Crystal & Symmetry & System & Method & Remark & Result \\
\hline
gas-phase reaction GeH3(OMe) → GeH3 + OMe & - & - & a collision-limit estimate on ωB97M(2)//PBE0-D3(BJ) & not checked against measurements & upper-limit estimate of log10(k∞ / s⁻¹) at T = 200 °C -22.4; upper-limit estimate of log10(k∞ / s⁻¹) at T = 300 °C -15.4; upper-limit estimate of log10(k∞ / s⁻¹) at T = 400 °C -10.4 \\
gaseous Ru(NH2)2⁻ & - & quartet, anion of: diamidoruthenium & B2GP-PLYP-D3(BJ)//ωB97X-D3(BJ) & a structure keeps a stray imaginary mode & ΔE_elec (doublet − quartet) 0.23 eV \\
the gas-phase dissociative electron attachment e⁻ + IrMe3 → IrMe2⁻ + CH3 & - & - & CCSD(T)//ωB97X-D3(BJ) & not checked against measurements; a ground state's spin is unsure & thermochemical reaction threshold ΔE(0 K) 1.52 eV \\
gas-phase reaction V(iBu)4 → V(iBu)3 + iBu & - & - & a collision-limit estimate on r2SCAN-D4//PBE0-D3(BJ) & not checked against measurements & upper-limit estimate of log10(k∞ / s⁻¹) at T = 200 °C 0.2; upper-limit estimate of log10(k∞ / s⁻¹) at T = 300 °C 3.7; upper-limit estimate of log10(k∞ / s⁻¹) at T = 400 °C 6.2 \\
Cd single atom on pristine 1H-phase MoSe₂ monolayer, free-standing & - & - & rev-vdW-DF2 on r2SCAN+rVV10 geometries & not checked against measurements & barrier to cross the sheet from its landing position 5.49 eV \\
anatase TiO2 & I41/amd & Br on O's site & HSE06 & - & Br–Ti nearest-neighbour bond length for charge +1 2.40 Å; off-centre displacement of the Br atom at charge +1 0.81 Å \\
substitutional Be on the Sn site in freestanding 1T-SnS₂ monolayer & - & - & r2SCAN+rVV10 & the same atoms are lower as another defect; such values missed their lab check & (2+/+) defect level above the top of the valence band 0.34 eV; (2+/+) defect level below the bottom of the conduction band 1.61 eV; (+2/+1) transition level referenced to vacuum -6.77 eV; (+/0) defect level above the top of the valence band 0.52 eV; (+/0) defect level below the bottom of the conduction band 1.43 eV; (+1/0) transition level referenced to vacuum -6.59 eV \\
4H-silicon carbide & P6₃mc, no. 186 & (V(C) + V(C)) complex, C_k–C_k site pair, M(q = -1) = 1 μ_B, M(q = -2) = 0 μ_B & HISS & - & mass-weighted atomic displacement between the relaxed -1 and -2 charge states 2.15 amu^½ Å; largest atomic displacement between the -1 and -2 charge states 0.27 Å \\